Calculated properties

CsBeGaI4 (P21/m)
functional: r2SCAN+rVV10
occupied I 5p band centre relative to the VBM: -1.77 eV

CsSm2CuSe4 (Cmcm)
functional: r2SCAN+rVV10
occupied Se 4p band centre relative to the VBM: -2.64 eV

KSn5Br11 (C2/m)
functional: r2SCAN+rVV10
occupied Br 4p band centre relative to the VBM: -2.31 eV

KYCdTe3 (Cmcm)
functional: r2SCAN+rVV10
occupied Te 5s band centre relative to the VBM: -10.50 eV
number of 5p electrons per tellurium atom in filled states: 4.9
occupied Te 5p band centre relative to the VBM: -1.86 eV